Calculated properties

r2SCAN gives neutral V(W) in hexagonal WSi₂ in P6₂22, No. 180 (27-atom cell, W-rich growth conditions) a ΔE_f of 2.22 eV. r2SCAN gives neutral V(Se) (next to 6 Cd) in ordered Cd₀.₇₅Mg₀.₂₅Se in R-3m, No. 166 (32-atom supercell, elemental reference states) a ΔE_f of 2.72 eV. PBE predicts that a neutral O interstitial in Hg2ZnTe3 in C2 (24-atom cell, from the pure elements) has a ΔE_f of -0.94 eV. LDA gives neutral Nᵢ in chalcopyrite MgSiN₂ (32-atom supercell, elemental reference states) (remark: doubtful: it includes the strain energy of another functional's geometry) a ΔE_f of 3.75 eV. LDA gives neutral Li(Pt) (site 1 of 3) in Pd₃Pt₃Li₄B₂ in P2₁, No. 4 (24-atom supercell, elemental reference states) (remark: doubtful: it includes the strain energy of another functional's geometry) a ΔE_f of 0.29 eV. PET-OMAD-S (machine-learned potential) predicts that a neutral Al vacancy in In2AlNAs2 in Imm2 (30-atom cell, from the pure elements) has a ΔE_f of 2.57 eV. PBE gives neutral Zr(Na) (site 2 of 2) in ZrNa₃F₈ in Cmcm, No. 63 (24-atom supercell, elemental reference states) a ΔE_f of -7.08 eV. PBEsol predicts that neutral Hᵢ in Al₄GaInN₆ in Cm, No. 8 (36-atom supercell, elemental reference states) has a ΔE_f of 2.17 eV. PBEsol predicts that a neutral Al-on-Ga antisite (next to 4 As) in Ga5AlP2As4 in R3 (24-atom cell, from the pure elements) has a ΔE_f of -0.23 eV. PET-OMat-S (machine-learned potential) gives neutral Sb(In) in a sheet of InSbSe₃ (20-atom supercell, elemental reference states) a ΔE_f of 0.51 eV. LAK predicts that a neutral Zr vacancy in ZrO2 in P42/nmc (24-atom cell, Zr-rich) (remark: doubtful: it includes the strain energy of another functional's geometry) has a ΔE_f of 16.71 eV. PBE+D3(BJ) gives a neutral Sn vacancy in SnGeS4 in P3m1 (24-atom cell, from the pure elements) a ΔE_f of 3.42 eV. MACE-MPA-0 (machine-learned potential) gives neutral V(O) (site 6 of 8) in Sn₄Si₃GeO₁₆ in Imm2, No. 44 (24-atom supercell, elemental reference states) a ΔE_f of 4.18 eV. vdW-DF-C09 gives neutral Hᵢ in ZrHfGe₂O₈ in I-4, No. 82 (24-atom supercell, elemental reference states) (remark: doubtful: it includes the strain energy of another functional's geometry) a ΔE_f of 2.30 eV. r2SCAN+D3(BJ)-ATM gives neutral As(In) (site 1 of 5) in AlIn₅As₆ in Cm, No. 8 (36-atom supercell, elemental reference states) a ΔE_f of 2.15 eV. MACE-MPA-0 (machine-learned potential) predicts that neutral V(Mg) (site 1 of 2) in BiMg₂Sb₃O₁₂ in Cmm2, No. 35 (36-atom supercell, elemental reference states) has a ΔE_f of 9.18 eV. MACE-MPA-0 (machine-learned potential) predicts that a neutral Co interstitial in NiCo2S4 in I41/amd (28-atom cell, from the pure elements) has a ΔE_f of 0.55 eV. PBEsol predicts that neutral V(Al) in AlBP₂ in R3m, No. 160 (28-atom supercell, elemental reference states) has a ΔE_f of 2.16 eV. r2SCAN+D4 gives neutral V(C) in LaBC in I4mm, No. 107 (24-atom supercell, elemental reference states) a ΔE_f of 1.10 eV. PBEsol gives neutral Hfᵢ in ZrSi2-type HfGe₂ (30-atom cell, Ge-rich growth conditions) (remark: doubtful) a ΔE_f of 5.75 eV. SevenNet-0+D3(BJ) (machine-learned potential) gives neutral V(S) in molybdenite (MoS₂) in P6₃/mmc, No. 194 (24-atom cell, S-rich growth conditions) a ΔE_f of 3.15 eV. RPBE predicts that neutral V(O) (next to 1 Si and 2 Sn) in ordered Sn₀.₅Si₀.₅O₂ in Cmmm, No. 65 (+1% biaxial strain in the (001) plane ({001} in the parent tetragonal cell), 24-atom supercell, referenced to the pure elements) (remark: doubtful: it includes the strain energy of another functional's geometry) has a ΔE_f of 2.72 eV. PET-OMAD-S (machine-learned potential) gives neutral Ti(Te) (next to 2 Ti and 1 Zr) in SnTi₂ZrTe₈ in P2/m, No. 10 (24-atom supercell, elemental reference states) (remark: doubtful: it includes the strain energy of another functional's geometry) a ΔE_f of 1.83 eV. PBEsol predicts that neutral V(Ga) (site 4 of 4) in ordered Ga₀.₅Al₀.₅N in Pm, No. 6 (32-atom supercell, elemental reference states) has a ΔE_f of 7.62 eV.